Calculated properties

* C on Si's site near the interface of nitrided SiO2 on 4H-SiC(11-20), 0.9 Å into the 4H-SiC from interface 2, at a site bonded to 1 C + 2 N + 1 O, Fermi level at the VBM of 4H-SiC, against graphite and Si: hybrid DFT (HSE06) (remark: one site in one model; not checked against measurements) formation energy (charge +1) 5.26 eV, formation energy (charge 0) 5.26 eV, formation energy (charge -1) 8.88 eV, formation energy (charge -2) 12.71 eV
* adsorbed Rh(CH2CHCHCH2) on Rh(111): RPBE//rev-vdW-DF2 (remark: the same calculation in rev-vdW-DF2 missed its lab check) formation energy (against Rh(s), CH4(g) and H2(g)) 5.16 eV
* TiCpCl2 adsorbed on Si-terminated TiSi(210) (axes b < c < a): RPBE//rev-vdW-DF2 (remark: the same calculation in rev-vdW-DF2 missed its lab check) formation energy (against Ti(s), CH4(g), HCl(g) and H2(g)) 2.40 eV
* interstitial oxygen near the interface between amorphous HfO2 and the underlying amorphous InGaZn4O7, 4.3 Å into the amorphous HfO2 from interface 1, bonded to 2 Hf + 1 O at charge +2, bonded to 3 Hf at charge -2, Fermi level at the VBM of amorphous InGaZn4O7, against O2 molecules: HISS (remark: one site in one model; not converged with the cell's size; not checked against measurements) formation energy (charge +2) -2.77 eV, formation energy (charge +1) -1.58 eV, formation energy (charge -1) 3.14 eV, formation energy (charge -2) 5.17 eV
* adsorbed CHCHCO on Cu(111): RPBE//rev-vdW-DF2 (remark: the same calculation in rev-vdW-DF2 missed its lab check) formation energy (against CH4(g), H2O(g) and H2(g)) 6.32 eV
* fluorine substituting for oxygen in amorphous gallium zinc oxide with Ga:Zn = 1:5, n-type limit (EF at the CBM), ½F2 and ½O2 reservoirs, O site with pre-defect bonds to Zn of 1.89, 1.94, 1.96 and 2.19 Å: hybrid DFT (HSE06) (remark: a learned potential made the glass; not checked against measurements; one site in one model) formation energy (charge +1) -0.77 eV
* CCOH adsorbed on Ru(0001): optB88-vdW//rev-vdW-DF2 (remark: the same calculation in rev-vdW-DF2 missed its lab check) formation energy (against CH4(g), H2O(g) and H2(g)) 2.58 eV
* interstitial H2O (molecular or as 2 OH) in a-In-Ga-Zn-O with In:Ga:Zn = 1:3:6, at a site beside a void where it rests at charge 0 as two hydroxyls, with O bonded to Ga at 1.94 Å, Zn at 1.97 Å, Zn at 2.25 Å, and O bonded to Zn at 1.95 Å, Zn at 1.97 Å, Fermi level at the conduction band minimum, against water vapour: hybrid DFT (HSE06) (remark: a learned potential made the glass; not checked against measurements, and a related check on crystals missed; without dispersion; one site in one model) formation energy (charge 0) -0.60 eV
* Co(PF3)3 adsorbed on Al/Co-terminated CoAl(110): r2SCAN+rVV10//rev-vdW-DF2 (remark: the same calculation in rev-vdW-DF2 missed its lab check; some starts fell apart, so it may be short-lived; the slab's lower magnetic state isn't used) formation energy (against Co(s), HF(g), PH3(g) and H2(g)) -8.09 eV
* CH3N(C)CH2 adsorbed on Ni(111): optB88-vdW//rev-vdW-DF2 (remark: the same calculation in rev-vdW-DF2 missed its lab check) formation energy (against CH4(g), NH3(g) and H2(g)) 3.34 eV
* O at an interstitial site in amorphous In-Ga-Zn oxide (In:Ga:Zn = 4:1:1 at. ratio), site relaxing to a peroxide at q = 0, d(O–In) = 2.10, 2.37 Å on the first O and 2.23, 2.28 Å on the second, EF = E_CBM, μ_O = ½E(O2): HSE06 (relaxed in HSE06) (remark: a learned potential made the glass; not checked against measurements, and a related check on crystals missed; one site in one model) formation energy (charge 0) 0.60 eV, formation energy (charge -2) -1.39 eV
* an N vacancy near the interface of pseudomorphic Al0.25Ga0.75N on GaN(0001), 6.1 Å into the Al0.25Ga0.75N from interface 1, the Ga face, (0001), of GaN against Al0.25Ga0.75N, at a site bonded to 1 Al + 3 Ga, Fermi level at the VBM of GaN, against N2 molecules: HISS (remark: one site in one model; not checked against measurements) formation energy (charge +3) -0.44 eV, formation energy (charge +2) 0.52 eV, formation energy (charge +1) 1.43 eV, formation energy (charge 0) 5.09 eV, formation energy (charge -1) 8.93 eV